{"compound": "Ni4Al3Ge", "space_group": "R3", "method": "DFT (r2SCAN)", "atomic volume [A^3/atom]": 12}
{"compound": "Ca3Ni2", "space_group": "R-3", "method": "DFT (r2SCAN)", "atomic volume [A^3/atom]": 25}
{"compound": "Cs2LiZrBr6", "space_group": "R-3m", "method": "r2SCAN+rVV10", "atomic volume [A^3/atom]": 32}
{"compound": "Ca4RhPd", "space_group": "C2/c", "method": "DFT (r2SCAN)", "atomic volume [A^3/atom]": 27}
{"compound": "ScMgHfAg", "space_group": "P4mm", "method": "DFT (r2SCAN)", "atomic volume [A^3/atom]": 21}
{"compound": "C10H8MnO6", "space_group": "C2/c", "method": "r2SCAN+rVV10", "atomic volume [A^3/atom]": 10}
{"compound": "Dy4Sb3", "space_group": "I-43d", "method": "r2SCAN+rVV10", "atomic volume [A^3/atom]": 27}
{"compound": "CaRhGa", "space_group": "Pnma", "method": "DFT (r2SCAN)", "atomic volume [A^3/atom]": 19}